Computed values

| Compound | Case | Theory | Remark | Result |
|---|---|---|---|---|
| AlH(CH3)2 adsorbed on Al-terminated RuAl(100) precovered with 1.9 dmbd per nm² | 1.61 nm² cell, dmbd: 2,3-dimethylbutadiene | rev-vdW-DF2 | - | net Bader charge of the adsorbate -0.31 e; adsorption-induced work function change 0.07 eV; highest adsorbate normal-mode frequency (harmonic approximation) 2986 cm^-1 |
| CO-precovered Mo(321) (7.2 CO per nm²) with adsorbed MoCl₄ | A = 1.11 nm² | rev-vdW-DF2 | the layer rearranges into a higher form than its reference, and a lower one may exist | net Bader charge of the adsorbate -1.02 e; adsorption-induced work function change -0.08 eV; highest adsorbate normal-mode frequency (harmonic approximation) 350 cm^-1 |
| SiH₄ on Si-terminated tetragonal WSi₂(112) with 9.6 CO nm⁻² preadsorbed | A = 1.24 nm² | rev-vdW-DF2 | the surface itself rearranges; the layer rearranges into a lower form than its reference; the layer has a lower arrangement that the search missed; the search may have missed a lower arrangement of the layer; may include a further rebuilding of the surface; the layer is metastable | net Bader charge of the adsorbate 0.06 e; adsorption-induced work function change -0.25 eV; highest adsorbate normal-mode frequency (harmonic approximation) 2213 cm^-1 |
| Ru(CH2CHCHCH2)(PhEt) adsorbed on Ru(0001) precovered with 7.5 O per nm² | 1.59 nm² cell, PhEt: ethylbenzene | rev-vdW-DF2 | an adsorbate's ring lies on the surface, and has nearly left its metal; an adsorbed state may be short-lived | net Bader charge of the adsorbate 0.22 e; adsorption-induced work function change -1.44 eV; highest adsorbate normal-mode frequency (harmonic approximation) 3113 cm^-1 |
| AlH(CH₃)₂ on dmap-precovered (2.2 nm⁻²) Al-terminated θ-CuAl₂(001) | 1.83 nm² cell, dmap: 1-dimethylamino-2-propoxide | rev-vdW-DF2 | the layer rearranges into a higher form than its reference, and a lower one may exist | net Bader charge of the adsorbate -0.06 e; adsorption-induced work function change 0.38 eV; highest adsorbate normal-mode frequency (harmonic approximation) 3001 cm^-1 |
| CO on CO-precovered Ir(211) (precoverage 9.1 nm⁻²) | A = 1.09 nm² | rev-vdW-DF2 | - | net Bader charge of the adsorbate -0.13 e; adsorption-induced work function change 0.03 eV; highest adsorbate normal-mode frequency (harmonic approximation) 1988 cm^-1 |
| cyclo[CH(O)CH2CH2CHCHCH2CH2CH] adsorbed on Pt(111) | - | rev-vdW-DF2 | - | net Bader charge of the adsorbate -0.22 e; ΔΦ upon adsorption (1 adsorbate per 1.29 nm²) -1.05 eV; highest adsorbate normal-mode frequency (harmonic approximation) 2966 cm^-1 |
| Ru(EtCp)2 adsorbed on fluorinated monoclinic HfO2(001), with 7.6 bridging F per nm² | intact molecule, surface coverage 0.95 nm^-2 | r²SCAN+rVV10 | one of several forms of this termination; the surface is metastable, as it has a lower form | net Bader charge of the adsorbate 0.08 e; vacuum-level change caused by the adsorbate -0.69 eV |